Formula  Space group  Method  Result
TlH2I3  C2/c  r²SCAN+rVV10  nearest neighbours (H–I) 1.74 Å; nearest neighbours (Tl–I) 3.43 Å
Zr$_{4}$Rh$_{7}$Ge$_{6}$  #229  r²SCAN  nearest neighbours (Rh–Ge) 2.53 Å; nearest neighbours (Zr–Rh) 2.88 Å